formula; space group; system; method; result
Y2ScGaN4; R-3m, No. 166; fixed Y2ScInN4 cell; DFT (LDA); "lowest zone-centre optic mode frequency (negative when imaginary) 26.52 cm⁻¹; average electronic part of the relative permittivity 10.32"
Al3Ga2P3Sb2; R3m, No. 160; -; SevenNet-l3i5 (machine-learned potential); lowest zone-centre optic mode frequency (negative when imaginary) 42.32 cm⁻¹
SnSi3Ge4; Amm2, No. 38; (001) plane strained biaxially by -1%; DFT-PBE; lowest zone-centre optic mode frequency (negative when imaginary) 40.03 cm⁻¹
Na2NiCl4; I4_1/amd, No. 141; -; PET-OMat-S (machine-learned potential); lowest zone-centre optic mode frequency (negative when imaginary) 25.34 cm⁻¹
Ga3AlAs4; Cm, No. 8; +1% (001) biaxial strain, out-of-plane dimension fixed; MACE-MPA-0 (machine-learned potential); lowest zone-centre optic mode frequency (negative when imaginary) 60.81 cm⁻¹
In4AlAs5; R3m; -; DFT-PBEsol; lowest zone-centre optic mode frequency (negative when imaginary) 31.32 cm⁻¹
Hf3RuN2; Cc, No. 9; -; PET-OMat-S (machine-learned potential); lowest zone-centre optic mode frequency (negative when imaginary) 87.29 cm⁻¹
In2Ga2SSe3; P3m1, No. 156; (0001) plane strained biaxially by +3%; PET-OMat-S+D3(BJ) (machine-learned potential); lowest zone-centre optic mode frequency (negative when imaginary) 19.58 cm⁻¹
GaAlP2; Cm, No. 8; (001) plane strained biaxially by +1.6%; DFT-PBEsol; "lowest zone-centre optic mode frequency (negative when imaginary) 85.58 cm⁻¹; average electronic part of the relative permittivity 9.542; orientationally averaged refractive index in the long-wavelength limit 3.089"
CdFe2O4; I41/amd; -; DFT-PBEsol; lowest zone-centre optic mode frequency (negative when imaginary) 96.22 cm⁻¹
1T-HfSe2; P-3m1; -1.5% biaxial strain in the (0001) plane; DFT (LDA); lowest zone-centre optic mode frequency (negative when imaginary) 106.0 cm⁻¹
R8 elemental silicon; -; (0001) plane strained biaxially by +0.5%; SevenNet-0 (machine-learned potential); lowest zone-centre optic mode frequency (negative when imaginary) 130.1 cm⁻¹